Computed values

binary-encounter-Bethe (BEB) theory on Hartree-Fock orbitals with an ωB97M-V threshold predicts that gaseous RuCpCl (name: chloro(cyclopentadienyl)ruthenium) (remark: not checked against measurements; Hartree-Fock's electronic state may differ from DFT's) has a maximum total electron ionization cross section σ_max of 18.8 Å² and an electron energy E_max at peak ionization cross section of 76 eV.
binary-encounter-Bethe (BEB) theory on Hartree-Fock orbitals with an ωB97M-V threshold gives gaseous GeCl3(OPh) (name: trichloro(phenoxy)germane) (remark: not checked against measurements) a maximum total electron ionization cross section σ_max of 24.2 Å² and an electron energy E_max at peak ionization cross section of 76 eV.
binary-encounter-Bethe (BEB) theory on Hartree-Fock orbitals with an ωB97M-V threshold gives gaseous Ge(OH)(dmamp) (name: (1-dimethylamino-2-methyl-2-propoxo)(hydroxo)germanium) (remark: not checked against measurements) a maximum total electron ionization cross section σ_max of 23.5 Å² and an electron energy E_max at peak ionization cross section of 79 eV.
binary-encounter-Bethe (BEB) theory on Hartree-Fock orbitals with an ωB97M-V threshold predicts that gaseous GaMe(iBu) (name: isobutyl(methyl)gallium) (remark: not checked against measurements) has a maximum total electron ionization cross section σ_max of 17.2 Å² and an electron energy E_max at peak ionization cross section of 72 eV.
binary-encounter-Bethe (BEB) theory on Hartree-Fock orbitals with an ωB97M-V threshold gives gaseous GaCl2(OCH2CF3) (name: dichloro(2,2,2-trifluoroethoxo)gallium) (remark: not checked against measurements) a maximum total electron ionization cross section σ_max of 15.3 Å² and an electron energy E_max at peak ionization cross section of 94 eV.
binary-encounter-Bethe (BEB) theory on Hartree-Fock orbitals with an ωB97M-V threshold predicts that gaseous TiCpCl3 (name: trichloro(cyclopentadienyl)titanium) (remark: not checked against measurements; Hartree-Fock's electronic state may differ from DFT's) has a maximum total electron ionization cross section σ_max of 22.0 Å² and an electron energy E_max at peak ionization cross section of 74 eV.
binary-encounter-Bethe (BEB) theory on Hartree-Fock orbitals with an ωB97M-V threshold gives gaseous FeOCl (name: chlorooxoiron) (remark: not checked against measurements; its ionization threshold is unsure; Hartree-Fock's electronic state may differ from DFT's; a ground state's spin is unsure) a maximum total electron ionization cross section σ_max of 7.15 Å² and an electron energy E_max at peak ionization cross section of 87 eV.
binary-encounter-Bethe (BEB) theory on Hartree-Fock orbitals with an ωB97M-V threshold gives gaseous Hf(NHMe)(OMe)3 (name: trimethoxo(methylamido)hafnium) (remark: not checked against measurements; Hartree-Fock's electronic state may differ from DFT's) a maximum total electron ionization cross section σ_max of 21.9 Å² and an electron energy E_max at peak ionization cross section of 83 eV.